DFT results

Within DFT (r2SCAN), the copper nickel oxide Cu2Ni5O8 (space group Immm) is found to have an E_form of -1.00 eV per atom.
Within DFT (r2SCAN), VMn intermetallic (space group Pm-3m) is found to have an E_form of -0.22 eV per atom.
Within DFT (r2SCAN), B20-type MnGe is found to have an epitaxial strain on silicon (111) at the optimal symmetry-conserving lattice match of 2.9 %, a minimum coincidence cell area A_min on Si(111) (misfit ≤ 2%) of 167 Å², an in-plane strain for the best simple symmetry-conserving match to the silicon (111) substrate of 2.9 % and an ε_misfit on Si(111) (best simple lattice match) of 2.9 %.
Within DFT (r2SCAN), LaCoMnO6 (space group P312) is found to have an E_form of -2.11 eV per atom.
Within DFT (r2SCAN), MnNiZn (space group P4mm) is found to have a density of 7.79 g/cm^3, an energy relative to the most stable decomposition products of 19 meV atom⁻¹, an atomisation energy per atom of 3.33 eV per atom and a D(EF) of 0.26 per eV per atom.
Within PBE+U, wurtzite MnO (space group P63mc) is found to have a net magnetic moment μ of 0.00 μB per atom.
Li2MgF4 (space group Imma) (metal: Li, role: anode) was studied in DFT (r2SCAN), where its mean discharge potential against lithium with a lower cut-off of 0.05 V equals 0.51 V, its Li storage capacity down to 0.05 V equals 587 mAh/g and its volume change on Li uptake down to 0.05 V equals 35 %.
Within DFT (r2SCAN), Heusler Ni2MnSn (space group Fm-3m) is found to have an in-plane strain for the best simple symmetry-conserving match to the cobalt (0001) substrate of 0.6 %.
Within r2SCAN+U, rhombohedral FeF3 is found to have an epitaxial strain on nickel (111) at the optimal symmetry-conserving lattice match of 4.4 %, a minimum coincidence cell area A_min on Ni(111) (misfit ≤ 2%) of 68 Å² and an ε_misfit on Ni(111) (best simple lattice match) of 4.4 %.
the iron zirconium fluoride FeZrF6 (space group Immm) was studied in r2SCAN+U, where its density equals 3.20 g/cm^3 and its energy relative to the most stable decomposition products equals 22 meV atom⁻¹.
Within DFT (r2SCAN), Cr2Al (space group I4/mmm) is found to have a volume per atom of 13.4 A^3/atom.
antifluorite Li2Te (partner: Li(001)) was studied in DFT (PBEsol), where its Wad on Li(001) (PBEsol) equals 0.38 J/m².